Computed values

A C atom (in C3H9Si; bonded to 3 H and Si, and to Ru of the surface; one of 2 alike) of reacted SiHMe3 (split into C3H9Si (on Ru) and H (on Ru)) on bare Ru(0001) (coverage 0.99 per nm²) was studied in r2SCAN+rVV10 (remark: other products may be lower), where its smallest bonded C–H distance equals 1.09 angstrom, its C-H bond length (max) equals 1.13 angstrom, its d_C-Si equals 1.93 angstrom, its distance from adsorbate C to the bonded surface Ru atom equals 2.51 angstrom and its height z (z = 0 at the top heavy atom of the adsorbate-free surface) equals 2.6 angstrom.
Within r2SCAN+rVV10, a C atom (bonded to 2 H, N and C; C-N 1.46 Å, C-C 1.52 Å; one of 3 alike) of intact adsorbed Hf(NEtMe)4 on amorphous SiO2 surface at a coverage of 4.1 OH per nm² (at a coverage of 0.69/nm²) (remark: one small patch, and a learned potential made the glass; the surface is metastable, as it has a lower form; at best metastable, as a reacted form is lower) is found to have a smallest bonded C–H distance of 1.09 angstrom, a C-H bond length (max) of 1.10 angstrom and a height z (z = 0 at the top heavy atom of the adsorbate-free surface) of 0.5 angstrom.
Within r2SCAN+rVV10, a C atom (bonded to 2 H, C and Zn) of intact adsorbed ZnEt2 on hydroxylated monoclinic HfO2(-111), with 2.3 terminal OH and 2.3 bridging OH per nm² (coverage 0.76 per nm²) is found to have a smallest bonded C–H distance of 1.10 angstrom, a C-H bond length (max) of 1.11 angstrom, a C-C bond distance of 1.53 angstrom, a d_C-Zn of 1.99 angstrom and a height z (z = 0 at the top heavy atom of the adsorbate-free surface) of 1.1 angstrom.
Within r2SCAN+rVV10, a C atom (in C10H24MoN3; bonded to 3 H and N; one of 2 alike) of reacted Mo(NtBu)2(NMe2)2 (split into C10H24MoN3 (on Mo) and C2H6N (on Mo)) on adsorbate-free Mo (110) facet (at a coverage of 0.65/nm²) (remark: other products may be lower) is found to have a smallest bonded C–H distance of 1.09 angstrom, a C-H bond length (max) of 1.11 angstrom, a d_C-N of 1.44 angstrom and a height z (z = 0 at the top heavy atom of the adsorbate-free surface) of 3.4 angstrom.